Calculated properties

1. a-InGaZnO (In:Ga:Zn = 1:1:4), Ga atom (bonded to 4 O at 1.82 to 1.87 Å) (the 2nd highest in coupling of 3 such), sample 2, generated by quenching, no defect introduced: DFT (r2SCAN) (remark: such values missed their lab check; a learned potential made the glass) ⁷¹Ga C_Q 16.1 MHz, quadrupolar asymmetry 0.57
2. a-InGaZnO (In:Ga:Zn = 1:3:2), Ga atom (bonded to 4 O; 2.10 Å from the defect) at an O vacancy (charge +2; the missing O was bonded to 2 In, 1 Ga and 1 Zn; nearest metals Ga at 2.1 Å, In at 2.3 Å, Zn at 2.5 Å, In at 2.7 Å and Ga at 3.6 Å): LAK on r2SCAN geometries (remark: such values missed their lab check; a learned potential made the glass; includes a lasting rearrangement of the glass) ⁷¹Ga C_Q 20.8 MHz
3. a-InGaZnO (In:Ga:Zn = 1:1:2), Ga atom (bonded to 4 O; 3.46 Å from the defect) at an O vacancy (charge +2; the missing O was bonded to 2 In and 2 Zn; nearest metals In at 2.0 Å, Zn at 2.4 Å, In at 2.5 Å, Zn at 3.2 Å and Zn at 3.3 Å): LAK on r2SCAN geometries (remark: such values missed their lab check; a learned potential made the glass; includes a lasting rearrangement of the glass) ⁷¹Ga C_Q 30.0 MHz
4. amorphous InGaZnO4 with a low mass density of 4.75 g cm⁻³, Ga atom (bonded to 5 O; 3.35 Å from the defect) at an O vacancy holding one H (charge +1; as H on metal; the missing O was bonded to 1 In, 1 Ga and 2 Zn; nearest metals Zn at 1.7 Å, Zn at 1.9 Å, Ga at 2.2 Å, In at 2.5 Å and Zn at 3.1 Å): HSE06 on r2SCAN geometries (remark: such values missed their lab check; a learned potential made the glass) ⁷¹Ga C_Q 18.6 MHz
5. a-InGaZnO (In:Ga:Zn = 2:1:1), Ga atom (bonded to 5 O at 1.88 to 2.19 Å), sample 5, generated by quenching, no defect introduced: LAK on r2SCAN geometries (remark: such values missed their lab check; a learned potential made the glass) ⁷¹Ga C_Q 10.5 MHz
6. amorphous In-Ga-Zn oxide (In:Ga:Zn = 1:3:6), Ga atom (bonded to 5 O; 3.67 Å from the defect) at an O vacancy holding two H (charge 0; as two H on metals; the missing O was bonded to 1 In, 1 Ga and 2 Zn; nearest metals Ga at 1.8 Å, Zn at 1.8 Å, Zn at 2.5 Å, In at 2.9 Å and Zn at 3.5 Å): HSE06 on r2SCAN geometries (remark: such values missed their lab check; a learned potential made the glass; includes a lasting rearrangement of the glass) ⁷¹Ga C_Q -21.3 MHz
7. non-crystalline In-Ga oxide of metal composition In:Ga = 1:2, Ga atom (bonded to 5 O at 1.87 to 2.11 Å), sample 1, generated by quenching, no defect introduced: LAK on r2SCAN geometries (remark: such values missed their lab check; a learned potential made the glass) ⁷¹Ga C_Q 14.2 MHz
8. a-InGaZnO (In:Ga:Zn = 3:2:1), Ga atom (bonded to 4 O; to 5 O without the defect; 2.32 Å from the defect) at an O vacancy (charge +2; the missing O was bonded to 2 In and 1 Ga; nearest metals In at 2.2 Å, Ga at 2.3 Å, In at 2.6 Å, In at 3.0 Å and Ga at 3.4 Å): HSE06 on r2SCAN geometries (remark: such values missed their lab check; a learned potential made the glass) ⁷¹Ga C_Q -12.8 MHz
9. a-InGaZnO (In:Ga:Zn = 2:2:1), Ga atom (bonded to 4 O; 2.27 Å from the defect) at interstitial H (charge +1; as a hydroxyl; nearest metals Ga at 2.3 Å, Ga at 2.3 Å, Zn at 2.4 Å, Zn at 2.5 Å and In at 2.6 Å): LAK on r2SCAN geometries (remark: such values missed their lab check; a learned potential made the glass; includes a lasting rearrangement of the glass) ⁷¹Ga C_Q 17.5 MHz
10. amorphous Ga2O3, Ga atom (bonded to 4 O; to 5 O without the defect; 3.80 Å from the defect) at an O vacancy (charge +2; the missing O was bonded to 3 Ga; nearest metals Ga at 2.1 Å, Ga at 2.4 Å, Ga at 3.0 Å, Ga at 3.2 Å and Ga at 3.5 Å): HSE06 on r2SCAN geometries (remark: such values missed their lab check; a learned potential made the glass; the structure isn't a minimum in HSE06; includes a lasting rearrangement of the glass) ⁷¹Ga C_Q 24.7 MHz
11. a-InGaZnO (In:Ga:Zn = 4:2:3), Ga atom (bonded to 5 O; 3.25 Å from the defect) at an O vacancy holding one H (charge +1; as H on metal; the missing O was bonded to 2 In and 1 Ga; nearest metals Ga at 1.7 Å, In at 2.2 Å, In at 2.3 Å, Zn at 2.7 Å and Zn at 3.5 Å): DFT (r2SCAN) (remark: such values missed their lab check; a learned potential made the glass) ⁷¹Ga C_Q 10.4 MHz, quadrupolar asymmetry 0.72
12. non-crystalline Ga-Zn oxide of metal composition Ga:Zn = 5:1, Ga atom (with a share of the trapped electrons; neighbours O at 1.92, 2.07 and 2.16 Å; H at 1.70 Å; nearest metal Ga at 2.54 Å; 1.17 Å from the defect) at an O vacancy holding one H (charge -1; as H on metal; the missing O was bonded to 2 Ga and 1 Zn; nearest metals Ga at 1.2 Å, Ga at 1.8 Å, Zn at 2.5 Å, Ga at 3.3 Å and Ga at 3.3 Å): HSE06 on r2SCAN geometries (remark: such values missed their lab check; a learned potential made the glass; metals trap two of the electrons, and in HSE06 such forms are almost never as stable as charge +1; the sign means little, as η is near 1) ⁷¹Ga C_Q 22.5 MHz, quadrupolar asymmetry 0.90
13. non-crystalline In-Ga oxide of metal composition In:Ga = 1:1, Ga atom (bonded to 5 O at 1.85 to 2.01 Å), sample 2, generated by quenching, no defect introduced: DFT (r2SCAN) (remark: such values missed their lab check; a learned potential made the glass) ⁷¹Ga C_Q -16.1 MHz, quadrupolar asymmetry 0.79
14. a-InGaZnO (In:Ga:Zn = 1:4:1), Ga atom (bonded to 6 O; 3.44 Å from the defect) at interstitial H (charge +1; as a hydroxyl; nearest metals In at 2.4 Å, Ga at 2.5 Å, Ga at 2.6 Å, Ga at 2.8 Å and Ga at 3.0 Å): HSE06 on r2SCAN geometries (remark: such values missed their lab check; a learned potential made the glass; the sign means little, as η is near 1) ⁷¹Ga C_Q 12.3 MHz
15. non-crystalline Ga-Zn oxide of metal composition Ga:Zn = 1:5, Ga atom (bonded to 4 O at 1.79 to 1.95 Å), sample 2, generated by quenching, no defect introduced: HSE06 on r2SCAN geometries (remark: such values missed their lab check; a learned potential made the glass) ⁷¹Ga C_Q 30.9 MHz
16. a-InGaZnO (In:Ga:Zn = 3:1:2), Ga atom (bonded to 4 O at 1.84 to 1.91 Å), sample 3, generated by quenching, no defect introduced: LAK on r2SCAN geometries (remark: such values missed their lab check; a learned potential made the glass; the sign means little, as η is near 1) ⁷¹Ga C_Q -14.7 MHz
17. non-crystalline In-Ga oxide of metal composition In:Ga = 1:5, Ga atom (bonded to 4 O at 1.80 to 1.88 Å) (the lower in coupling of 2 such), sample 1, generated by quenching, no defect introduced: r2SCAN with semicore states (remark: such values missed their lab check; a learned potential made the glass) ⁷¹Ga C_Q -18.5 MHz
18. non-crystalline In-Ga oxide of metal composition In:Ga = 3:1, Ga atom (bonded to 4 O; 3.30 Å from the defect) at an O vacancy holding one H (charge -1; as H on metal; the missing O was bonded to 2 In and 2 Ga; nearest metals Ga at 2.0 Å, In at 2.2 Å, In at 2.4 Å, Ga at 2.5 Å and Ga at 3.3 Å): LAK on r2SCAN geometries (remark: such values missed their lab check; a learned potential made the glass; it may ionize in a larger cell; metals trap two of the electrons, and in HSE06 such forms are almost never as stable as charge +1; includes a lasting rearrangement of the glass) ⁷¹Ga C_Q 8.7 MHz
19. a-InGaZnO (In:Ga:Zn = 2:3:1), Ga atom (bonded to 5 O; 2.56 Å from the defect) at interstitial H (charge -1; as H on metal; nearest metals Zn at 1.6 Å, Ga at 2.6 Å, Ga at 2.7 Å, Ga at 3.1 Å and Ga at 3.1 Å): HSE06 on r2SCAN geometries (remark: such values missed their lab check; a learned potential made the glass; usually not the lowest form at this charge) ⁷¹Ga C_Q -18.0 MHz
20. amorphous In-Ga-Zn oxide (In:Ga:Zn = 2:1:2), Ga atom (bonded to 4 O; 3.34 Å from the defect) at an O vacancy holding one H (charge +1; as H on metal; the missing O was bonded to 3 In; nearest metals In at 2.1 Å, In at 2.1 Å, In at 2.6 Å, In at 3.3 Å and Zn at 3.5 Å): LAK on r2SCAN geometries (remark: such values missed their lab check; a learned potential made the glass) ⁷¹Ga C_Q -18.7 MHz
21. amorphous Ga-Zn oxide (Ga:Zn = 2:1), Ga atom (bonded to 4 O at 1.83 to 1.89 Å), defect-free, quenched sample 2: r2SCAN with semicore states (remark: such values missed their lab check; a learned potential made the glass) ⁷¹Ga C_Q -14.5 MHz